First-principles data

LaGeTeO6 (P312) was studied in SOGGA11 (remark: doubtful: the average over energy may be far from the value at the Fermi level itself, and can even change the other way), where its density of states within about 0.2 eV of the Fermi level equals 0.542 states/eV per atom.
orthorhombic V2Pd3Pt3 (Pmmm) (on the lattice of Nb2Pd3Pt3) was studied in PBEsol, where its density of states within about 0.2 eV of the Fermi level equals 0.923 states/eV per atom, its spin polarisation near the Fermi level equals 31.95 % and its largest spin moment on one atom equals 0.666 μB.